DFT results

Crystal & Symmetry & Functional & Absorption of a small sphere in water (400 to 700 nm) [μm²/μm³] & Absorption of a small sphere in water (700 to 1350 nm) [μm²/μm³] \\
\hline
Mg2Ir5GeB2 & P4/mbm & DFT (r2SCAN) & 12 & 7.6 \\
orthorhombic Ni$_4$TiZn$_3$ & No. 51 & DFT (r2SCAN) & 13 & 5.1 \\
tetragonal BaY$_2$Zn$_3$ & No. 123 & DFT (r2SCAN) & 21 & 7.5 \\
orthorhombic AlCu$_2$GaY & No. 44 & DFT (r2SCAN) & 23 & 4.8 \\
orthorhombic AuCu$_2$Pd$_5$ & No. 71 & DFT (r2SCAN) & 18 & 4.1 \\
tetragonal Ga$_{12}$TiY$_3$ & No. 123 & DFT (r2SCAN) & 11 & 3.9 \\
tetragonal Ba$_2$Ga$_3$PdPt$_4$ & No. 115 & DFT (r2SCAN) & 21 & 6.9 \\
Hf6WZn5 & Cmmm & DFT (r2SCAN) & 11 & 3.6 \\
trigonal Ag$_2$Mg$_3$Pt & No. 164 & DFT (r2SCAN) & 19 & 2.0 \\
Eu2PI & R-3m & r²SCAN+rVV10 & 8.3 & 6.2 \\
tetragonal Ni$_4$Pt$_5$Zn & No. 123 & DFT (r2SCAN) & 14 & 3.6 \\
tetragonal GeIr$_2$SiSr & No. 107 & DFT (r2SCAN) & 16 & 6.7 \\